TiNb$_{5}$N$_{6}$ (R32) / PBEsol / lowest optical phonon at the zone centre (negative if imaginary) 209.9 cm⁻¹ / resistivity from phonons at 300 K (in the basal plane) 22.00 μΩ cm / resistivity from phonons at 300 K (along c) 31.83 μΩ cm / electron-phonon coupling constant λ 0.192 / electrons' mean free path at 300 K 8.457 nm
InGaAl2N4 (R-3m) / PBEsol / lowest optical phonon at the zone centre (negative if imaginary) 104.8 cm⁻¹ / mean lattice thermal conductivity at 300 K 9.952 W/(m K) / lattice thermal conductivity across the c axis at 300 K 11.07 W/(m K) / lattice thermal conductivity along the c axis at 300 K 7.714 W/(m K) / mean lattice thermal conductivity at 300 K with a single isotope of each element 9.980 W/(m K)
Hf$_{2}$V$_{3}$Co (R-3m), uniaxially strained by -2% along [11-20] / HSE06 / lowest optical phonon at the zone centre (negative if imaginary) 34.97 cm⁻¹
Ba$_{2}$LuO$_{3}$Cl (P4/nmm) / PBEsol / lowest optical phonon at the zone centre (negative if imaginary) 36.31 cm⁻¹ / mean electronic relative permittivity 4.047 / long-wavelength refractive index (mean over directions) 2.012 / birefringence (extraordinary less ordinary index) 0.019
Ti$_{8}$Si$_{5}$C (I-4) / PBEsol / lowest optical phonon at the zone centre (negative if imaginary) 106.0 cm⁻¹
In3AsS2 (Immm) / HSE06 / lowest optical phonon at the zone centre (negative if imaginary) 40.04 cm⁻¹
Mg3ZnTe4 (P-43m) / HSE06 / lowest optical phonon at the zone centre (negative if imaginary) 57.58 cm⁻¹
Ba2MnTeO6 (Fm-3m), +1.5% biaxial strain in the (001) plane / r²SCAN (remark: not the ground state) / lowest optical phonon at the zone centre (negative if imaginary) 99.32 cm⁻¹
Ti2WB6 (R-3m) / PET-OMat-S (machine-learned potential) / lowest optical phonon at the zone centre (negative if imaginary) 175.5 cm⁻¹
ordered Cs$_{0.5}$Na$_{0.5}$InO (Cm) / r²SCAN / lowest optical phonon at the zone centre (negative if imaginary) 54.30 cm⁻¹ / mean electronic relative permittivity 5.324 / long-wavelength refractive index (mean over directions) 2.308
hexagonal Mn$_{3}$Sn / PBEsol / lowest optical phonon at the zone centre (negative if imaginary) 84.86 cm⁻¹
A15 Mo$_{3}$Sn (Pm-3n), under biaxial strain of -3% in the (001) plane / HSE06 / lowest optical phonon at the zone centre (negative if imaginary) 104.0 cm⁻¹